DFT results

| crystal | case | method | remark | harmonic normal-mode frequency [cm-1] |
|---|---|---|---|---|
| α-cristobalite SiO2(101) surface with 4.9 single silanol groups per nm² | band of the bend of OH bonded to In (mixed with the torsion of OH bonded to Si; the lower in wavenumber of 2 such; one mode per cell) at the reacting site after the step In-O-H* + HfCl4 → In-O-HfCl3* + HCl (earlier: InMe3 binds at O-H and loses Me as CH4, then H2O replaces the grafted group's Me with OH, releasing CH4 (twice)), cell area 1.6 nm² | rev-vdW-DF2 | such values missed their lab check in r2SCAN+rVV10; the product may have lower forms | 761 |